Calculated properties

Crystal  System  Functional  Remark  Result
Ni(CH3CH(CH3)NCHCHNC(CH3)CH3)(iPr-dad) adsorbed on Ni/Si-terminated NiSi(010) (axes b < a < c)  iPr-dad: 1,4-diisopropyl-1,4-diazabutadiene  RPBE//rev-vdW-DF2  the same calculation in rev-vdW-DF2 missed its lab check; some starts fell apart, so it may be short-lived; may include a sideways shift of the top layer, which this method favours  E_f (vs. Ni(s), CH4(g), NH3(g), H2(g)) 19.67 eV
C interstitial near the Al2O3/4H-SiC(0001) interface  4.4 Å into the amorphous Al2O3 from interface 2, the C face, (000-1), of 4H-SiC against Al2O3, bonded to 1 Al + 2 O at charge +2, bonded to 3 Al + 1 O at charge -2, Fermi level at the VBM of 4H-SiC, against graphite  r2SCAN meta-GGA  one site in one model; includes a wider rearrangement of the stack; the defect moves or rebonds away from this site; not checked against measurements  defect formation energy in charge state -2 7.67 eV
O adatom on Ru(10-15) precovered with 8.9 O atoms per nm²  supercell area of 1.35 nm²  RPBE//rev-vdW-DF2  the same calculation in rev-vdW-DF2 missed its lab check on clean surfaces; the layer rearranges into a higher form than its reference, and a lower one may exist; the search may have missed a lower arrangement of the layer  formation energy referenced to gas-phase H2O and H2 0.99 eV
SiHCl2 adsorbed on Si-terminated CoSi2(111) precovered with 2.7 Me-amd per nm²  1.49 nm² cell, Me-amd: N,N'-dimethylacetamidinate  optB88-vdW//rev-vdW-DF2  the same calculation in rev-vdW-DF2 missed its lab check on clean surfaces; the layer has a lower arrangement that the search missed  ΔE_f (vs. HCl(g), SiH4(g), H2(g)) -2.98 eV
Al(CH3CH(CH2)CH3)3Cl adsorbed on the aluminum-terminated (110) face of D0₂₃-type ZrAl3  -  optB88-vdW//rev-vdW-DF2  the same calculation in rev-vdW-DF2 missed its lab check  E_f (vs. Al(s), CH4(g), HCl(g), H2(g)) 4.42 eV
atomic hydrogen bound to Ir(211) in the presence of 2.2 preadsorbed Cp ligands per nm²  supercell area of 1.82 nm²  rev-vdW-DF2  this method missed its lab check on clean surfaces  H2(g)-referenced formation energy -0.58 eV
CHCHCCCHCHCCH adsorbed on Rh(100)  -  optB88-vdW//rev-vdW-DF2  the same calculation in rev-vdW-DF2 missed its lab check  formation energy referenced to gas-phase CH4 and H2 7.14 eV
Si(CH3)(OC(CH3)(CHC(CH3)(O))) adsorbate on the (111) surface of platinum  -  optB88-vdW//rev-vdW-DF2  the same calculation in rev-vdW-DF2 missed its lab check  formation energy with CH4(g), SiH4(g), H2O(g) and H2(g) as reference species 1.79 eV
Si on C's site near the interface of nitrided SiO2 on the polar faces of 4H-SiC  0.4 Å into the 4H-SiC from interface 2, the C face, (000-1), of 4H-SiC against nitrided SiO2, at a site bonded to 1 O + 3 Si, Fermi level at the VBM of 4H-SiC, against Si and graphite  HSE06 hybrid DFT  one site in one model; a charge may be bound only by the small cell; not checked against measurements  defect formation energy in charge state -1 3.83 eV; defect formation energy in charge state -2 7.81 eV
atomic hydrogen adsorbed on the Si-terminated (110) surface of Mo3Si with 3.0 preadsorbed CO per nm²  supercell area of 1.35 nm²  rev-vdW-DF2  this method missed its lab check on clean surfaces  H2(g)-referenced formation energy -0.11 eV; adsorption energy difference from the bare surface (positive if weaker) -0.02 eV
Al(CH3)3F adsorbed on the Al/Ru termination of RuAl(110)  -  rev-vdW-DF2  this method missed its lab check; a bond is so stretched that an adsorbate may be little more than its pieces; some starts fell apart, so it may be short-lived  E_f (vs. Al(s), CH4(g), HF(g), H2(g)) -0.58 eV
carbon interstitial close to the amorphous Al2O3/amorphous InGaZn4O7 interface  3.5 Å into the amorphous InGaZn4O7 from interface 2, bonded to 3 O at charge +4, bonded to 1 In + 2 O at charge +2, Fermi level at the VBM of amorphous InGaZn4O7, against graphite  HISS  one site in one model; includes a wider rearrangement of the stack; not converged with the cell's size; not checked against measurements  defect formation energy in charge state +4 -8.72 eV